Calculated properties

PBEsol predicts that Fe4PtNi3 (space group P4/mmm) (+2.25% shear strain between [001] and [110]) has a calculated band gap E<sub>g</sub> of 0.0 eV.
SCAN predicts that GaBN<sub>2</sub> (space group P3m1) has a calculated band gap E<sub>g</sub> of 3.6 eV.
PBEsol predicts that GeSi2 (space group C2/m) has a calculated band gap E<sub>g</sub> of 0.3 eV.
PBEsol predicts that TiVO<sub>4</sub> (space group P2<sub>1</sub>/c) has a calculated band gap E<sub>g</sub> of 0.0 eV.